First-principles data

formula  symmetry  theory  formation enthalpy [eV per atom]
InPt5As  #123  r2SCAN+rVV10  -0.4